[ωB97M-V//r2SCAN+rVV10 with a CCSD(T) cluster correction] amorphous SiO2 with 4.1 OH per nm², reaction O-H* + O-TiI3* → (O)2TiI2* + HI (later ligand exchange; following O-H* + TiI4 → O-TiI3* + HI; the grafted Ti is bonded to one O and one OH of the surface), 1.45 nm² cell (remark: r2SCAN+rVV10 missed its lab check on barriers; one patch of a glass that a learned potential made): activation barrier = 0.60 eV, reverse barrier (from the adsorbed products) = 0.46 eV